Simulation summary

MACE-MPA-0 (machine-learned potential) run on rhombohedral ZnHgSSe (space group R3m), uniaxial [11-20] strain of -2% finished: E_strained − E_unstrained = 1.692 meV/atom, uniaxial stress (tension positive) = -1.075 GPa
GGA-PBE run on rhombohedral SiGe (space group R-3m), -1% biaxial strain parallel to (0001) finished: E_strained − E_unstrained = 2.593 meV/atom, direction-averaged in-plane stress σip (positive for tension) = -1.900 GPa
SevenNet-l3i5+D3(BJ) (machine-learned potential) run on trigonal MgCd3Zn2Te6 (space group P3m1), -2% biaxial strain parallel to (0001) finished: E_strained − E_unstrained = 5.965 meV/atom, direction-averaged in-plane stress σip (positive for tension) = -1.513 GPa
MACE-MPA-0 (machine-learned potential) run on tetragonal HfNb2N3 (space group I4/mmm), +0.5% biaxial strain parallel to (110) finished: E_strained − E_unstrained = 1.073 meV/atom, direction-averaged in-plane stress σip (positive for tension) = 2.979 GPa
GGA-PBEsol run on tetragonal TaNbRu2 (space group P4/mmm), +0.8% biaxial strain parallel to (001) (remark: doubtful) finished: E_strained − E_unstrained = 1.715 meV/atom
PET-OMat-S+D3(BJ) (machine-learned potential) run on trigonal Mo4S5Se3 (space group P3m1), (0001) in-plane biaxial strain of +2.4%, no out-of-plane cell relaxation finished: E_strained − E_unstrained = 15.80 meV/atom, direction-averaged in-plane stress σip (positive for tension) = 5.577 GPa
GGA-PBE run on CdZnW2O8 (space group P2), +1.6% biaxial strain in the (100) plane finished: E_strained − E_unstrained = 3.541 meV/atom, direction-averaged in-plane stress σip (positive for tension) = 2.848 GPa
rigid-ion Morse (force field) run on rutile tin dioxide, -2% biaxial strain parallel to (110) finished: E_strained − E_unstrained = 16.29 meV/atom, direction-averaged in-plane stress σip (positive for tension) = -11.38 GPa
PET-OMat-S (machine-learned potential) run on tetragonal Fe2CoNi (space group P4/mmm), -0.5% biaxial strain parallel to (100) finished: E_strained − E_unstrained = 0.064 meV/atom, direction-averaged in-plane stress σip (positive for tension) = -0.155 GPa
GGA-PBEsol run on body-centered tetragonal tin (space group I4/mmm), +2.4% biaxial strain parallel to (110) (remark: doubtful) finished: E_strained − E_unstrained = 5.638 meV/atom
GGA-PBEsol run on tetragonal SnSiGe2 (space group I-42d), -2% biaxial strain parallel to (001) finished: E_strained − E_unstrained = 7.599 meV/atom, direction-averaged in-plane stress σip (positive for tension) = -2.470 GPa
GGA-PBE run on orthorhombic SnSi3Ge4 (space group Amm2), (001) in-plane biaxial strain of -3%, no out-of-plane cell relaxation (remark: doubtful) finished: E_strained − E_unstrained = 21.93 meV/atom
GGA-PBEsol run on rhombohedral InGa2AlO6 (space group R3), uniaxial [0001] strain of +1.5% finished: E_strained − E_unstrained = 1.654 meV/atom, uniaxial stress (tension positive) = 3.800 GPa
SevenNet-l3i5 (machine-learned potential) run on tetragonal Hf2PdH2 (space group I4/mmm), +3% biaxial strain parallel to (001) finished: E_strained − E_unstrained = 4.398 meV/atom, direction-averaged in-plane stress σip (positive for tension) = 1.827 GPa
GGA-PBE run on NaYbSe2 (space group R-3m), -3% uniaxial strain along [1-100], other dimensions held (remark: doubtful) finished: E_strained − E_unstrained = 7.008 meV/atom
GGA-PBE run on beta-sodium disulfide, uniaxial [0001] strain of -1% finished: E_strained − E_unstrained = 0.491 meV/atom, uniaxial stress (tension positive) = -0.416 GPa